HSE gives GaSc2Au (Fm-3m) a calculated electronic band gap of 0.00 eV. SevenNet-0 (machine-learned potential) gives RbNaSeO₄ (I4̄) a polycrystalline shear modulus in the Voigt-Reuss-Hill approximation of 6.32 GPa, a Hill Young's modulus EH of 17.31 GPa, a C11 of 36.12 GPa, a C12 of 16.70 GPa, a C13 of 17.66 GPa and a C33 of 25.05 GPa. LDA gives CdMgTe₂ (P4̄m2) (-1.5% isotropic strain within the (001) plane) a volume of 32.1 Å3/atom. GGA-PBEsol predicts that PbNa₂Sb₂ (Ibam) (remark: without LO-TO splitting) has a highest-frequency Γ mode without LO–TO splitting of 199 1/cm. GGA-PBEsol gives Cu₃Pd₂Ba (P6/mmm) (remark: without LO-TO splitting) a highest-frequency Γ mode without LO–TO splitting of 231 1/cm. r2SCAN-L predicts that La2AgAuIn2Ga4 (C2) (-0.8% biaxial strain in the (001) plane) has a calculated electronic band gap of 0.00 eV. HISS predicts that CuBiS2 (Pnma) (at 3 GPa) has a calculated electronic band gap of 1.55 eV. In the lab, CuBiS2 (Pnma) at ambient pressure shows a band gap of 1.65 eV. HISS+SOC predicts that NaAg4Cl5 (I4/mmm) (+0.75% uniaxial strain along [001]) has a calculated electronic band gap of 3.32 eV. r²SCAN predicts that AlB4P4Sb (I-4) has a softest optical mode frequency at q = 0 (negative if unstable) of 196.2 1/cm, a lattice thermal conductivity at 300 K, averaged over x, y and z of 75.72 W/(m·K), a lattice contribution to the thermal conductivity normal to the c axis at 300 K of 73.53 W/(m·K), a c-axis lattice thermal conductivity at 300 K of 80.11 W/(m·K) and a κl,avg (300 K, no isotope scattering) of 79.82 W/(m·K). MACE-MPA-0 (machine-learned potential) gives MgGeAs2O8 (C2/m) a formation enthalpy of -1.71 eV per atom. r²SCAN predicts that Sn₂RhIrMg₄ (P6̄m2) has a formation enthalpy of -0.46 eV per atom. MACE-MPA-0 (machine-learned potential) gives SrYAgSe3 (Cmcm) a softest optical mode frequency at q = 0 (negative if unstable) of 40.95 1/cm. MACE-MPA-0 (machine-learned potential) predicts that Al₄NSb₃ (I4̄2m) (+4.5% uniaxial strain parallel to [110]) (remark: without LO-TO splitting) has a highest-frequency Γ mode without LO–TO splitting of 486 1/cm. GGA-PBEsol predicts that NbCr2C2N (Amm2) (remark: without LO-TO splitting) has a highest-frequency Γ mode without LO–TO splitting of 659 1/cm. HSE predicts that Al₄NP₂Sb (P4̄m2) (-1.6% isotropic strain within the (110) plane) has a volume of 18.6 Å3/atom. HSE12s predicts that Ga₂Mg₂Ca (I4/mmm) has a softest optical mode frequency at q = 0 (negative if unstable) of 102.8 1/cm.